Q: What does MACE-MPA-0 (machine-learned potential) give for Ni2Ru2MoTaSi6 (Cm, #8)?
A: The atomic volume is 15.2 Å3/atom.

Task: estimate the PET-MAD-S 1.6 (machine-learned potential) result for AgZnAu10Sb2 (I4/mmm, #139).
Answer: atomic volume 19.6 Å3/atom